Within r2SCAN, AlV8N9 (R-3m) is found to have a net magnetic moment μ of 0.00 Bohr magnetons per atom. When Cs2S (Pnma) is measured, the bulk modulus is 6.7 GPa. caesium sulfide (Cs2S) (P63/mmc) was studied in r2SCAN+rVV10, where its bulk modulus B0 equals 16 GPa. Within r2SCAN, Sr2LaAlO5 (P21/c) is found to have a net magnetic moment μ of 0.00 Bohr magnetons per atom. Within r2SCAN+rVV10, YRuGaSb3 (R3m) is found to have a mass density of 7.14 g/cm³, a formation energy with respect to competing phases of 340 meV per atom, a crystal binding energy relative to isolated atoms of 4.07 eV/atom and a DOS(EF) of 0.45 per eV per atom. Within r2SCAN, Cu3ScTi3O9 (P3) is found to have an average discharge voltage to a 0.05 V cutoff vs. Li metal of 0.94 V, a Li storage capacity down to 0.05 V of 738 mAh/g and a ΔV/V0 after Li uptake to a lower cutoff of 0.05 V of 53 %. Within r2SCAN, W3Al8 (C2/m) is found to have a bulk modulus B0 of 164 GPa. Within r2SCAN, zinc thioaluminate (ZnAl2S4) (P1) is found to have a r2SCAN electronic dielectric constant of 4.17. Cu3O4 (Pnnm) was studied in r2SCAN, where its mass density equals 5.35 g/cm³, its crystal binding energy relative to isolated atoms equals 3.91 eV/atom and its DOS(EF) equals 0.202 per eV per atom.